Calculated properties

| Compound | Symmetry | System | Method | Remark | Magnetic moment per atom [μB/atom] | experiment |
|---|---|---|---|---|---|---|
| Fe2MnCrZr2 | Cmcm | - | WC | doubtful | 0.47 | - |
| CrSO6 | P4/mmm | - | r²SCAN | - | 0.26 | - |
| Ge2MnSe4 | C2/m | spins parallel | r²SCAN+rVV10 | - | 0.49 | - |
| Mn3BaO4 | Cmmm | - | r²SCAN | doubtful | 1.40 | - |
| PbSrCrSnO6 | F-43m | - | HSEsol | - | 0.20 | - |
| Cr5CuSe8 | F-43m | -2.4% biaxial strain in the (001) plane | HSE06 | - | 1.07 | - |
| cesium manganese tribromide | P63/mmc | +2% biaxial strain in the (0001) plane, other dimensions held | PBEsol | not the ground state | 1.00 | - |
| Ga3Co4Ge | R3 | - | LDA | - | 0.00 | - |
| Ni9CrSc2 | P4/mmm | - | r²SCAN | - | 0.08 | - |
| SnNiCu2O4 | P2/m | spins 90° spiral | HSEsol | - | 0.00 | - |
| CoIr3 | I4/mmm | -1% uniaxial strain along [001] | r²SCAN | - | 0.66 | - |
| Co2FeB | Pnma | +2.4% biaxial strain in the (010) plane, other dimensions held | PBEsol | - | 1.17 | - |
| elemental iron | Fm-3m | - | WC | doubtful: differences from other cells or methods may come from unequal k-meshes, smearings or other settings | 0.36 | Fe (bcc, Im-3m): saturation moment per atom = 2.2 μB (0 K) |
| CoIr2W | Amm2 | - | vdW-DF2 | - | 0.16 | - |
| AgTbS2 | R-3m | - | PBEsol+U+SOC | - | 1.48 | - |
| Co4Cu2AgIr | P3m1 | - | PBEsol | - | 0.97 | - |